Computed values

a-InGaZnO (In:Ga:Zn = 1:3:2), O atom (bonded to 1 Ga and 2 Zn; 2.40 Å from the defect) at interstitial H (charge -1; as H on metal; nearest metals Zn at 1.8 Å, In at 1.8 Å, Ga at 2.6 Å, Zn at 2.9 Å and Zn at 3.0 Å) by r²SCAN (remark: such values missed their lab check; a learned potential made the glass; usually not the lowest form at this charge) → ¹⁷O C_Q 2.69 MHz, asymmetry parameter η of the electric field gradient tensor 0.22
amorphous oxide of Ga and Zn in the atomic ratio 5:1, O atom (bonded to 3 Ga at 1.78 to 2.11 Å), defect-free, quenched sample 1 by r2SCAN with semicore states (remark: such values missed their lab check; a learned potential made the glass) → ¹⁷O C_Q 5.27 MHz
underdense amorphous InGaZnO₄ of density 5.24 g/cm³, O atom (bonded to 2 In and 1 Ga; 3.67 Å from the defect) at an O vacancy holding one H (charge +1; as H on metal; the missing O was bonded to 2 Ga and 1 Zn; nearest metals Ga at 1.7 Å, Zn at 1.8 Å, Ga at 2.8 Å, Zn at 3.4 Å and Ga at 3.7 Å) by HSE06 on r2SCAN geometries (remark: such values missed their lab check; a learned potential made the glass; the structure isn't a minimum in HSE06; includes a lasting rearrangement of the glass) → ¹⁷O C_Q 5.25 MHz
a-InGaZnO (In:Ga:Zn = 10:1:1), O atom (bonded to 4 In; to 3 In without the defect; 2.90 Å from the defect) at interstitial H (charge +1; as a hydroxyl; nearest metals In at 2.5 Å, In at 2.6 Å, In at 2.8 Å, In at 2.9 Å and In at 2.9 Å) by HSE06 on r2SCAN geometries (remark: such values missed their lab check; a learned potential made the glass; the structure isn't a minimum in HSE06; includes a lasting rearrangement of the glass) → ¹⁷O C_Q -3.39 MHz
amorphous oxide of In and Zn in the atomic ratio 1:5, O atom (of a hydroxyl; neighbours Zn at 1.95 Å (which has 4 O), In at 2.23 Å (5 O); H at 0.996 Å; 1.0 Å from the defect) at interstitial H (charge -1; as a hydroxyl; nearest metals Zn at 2.4 Å, Zn at 2.5 Å, In at 2.6 Å, Zn at 2.7 Å and In at 2.9 Å) by LAK on r2SCAN geometries (remark: such values missed their lab check; a learned potential made the glass; it may ionize in a larger cell; metals trap two of the electrons, and in HSE06 such forms are almost never as stable as charge +1) → ¹⁷O C_Q 5.79 MHz, asymmetry parameter η of the electric field gradient tensor 0.43
a-InGaZnO (In:Ga:Zn = 3:1:1), O atom (bonded to 4 In; 3.12 Å from the defect) at interstitial H (charge -1; as a hydroxyl; nearest metals In at 2.7 Å, In at 2.8 Å, In at 2.9 Å, In at 3.0 Å and Zn at 3.1 Å) by HSE06 on r2SCAN geometries (remark: such values missed their lab check; a learned potential made the glass; metals trap two of the electrons, and in HSE06 such forms are almost never as stable as charge +1; includes a lasting rearrangement of the glass) → ¹⁷O C_Q -2.86 MHz
a-InGaZnO (In:Ga:Zn = 1:1:4), O atom (bonded to 1 Ga and 2 Zn; 3.94 Å from the defect) at an O vacancy (charge +2; the missing O was bonded to 1 In and 3 Zn; nearest metals Zn at 1.9 Å, Zn at 2.1 Å, In at 2.2 Å, Zn at 2.5 Å and Zn at 3.6 Å) by HSE06 on r2SCAN geometries (remark: such values missed their lab check; a learned potential made the glass) → ¹⁷O C_Q 5.22 MHz
amorphous oxide of In and Ga in the atomic ratio 2:1, O atom (bonded to 3 Ga; 3.21 Å from the defect) at interstitial H (charge -1; as a hydroxyl; nearest metals Ga at 2.4 Å, In at 2.6 Å, In at 2.6 Å, Ga at 2.8 Å and In at 2.9 Å) by LAK on r2SCAN geometries (remark: such values missed their lab check; a learned potential made the glass; metals trap two of the electrons, and in HSE06 such forms are almost never as stable as charge +1) → ¹⁷O C_Q 5.85 MHz